Calculated properties

DD-PBE0 on HSE06 geometries predicts that Ag on Zn's site next to N on O's site in wurtzite ZnO in P63mc (charge +3, spin 1/2, about Cs symmetry, nucleus: Zn with 4 O at 1.91 to 2.00 Å, 4.39 Å from the atom with the most spin, mean of 2 alike) (remark: the isotropic part lacks core polarization) has an a_iso(⁶⁷Zn) of 1.86 MHz and a ⁶⁷Zn anisotropic hyperfine constant b (A∥ = a + 2b) of 0.13 MHz.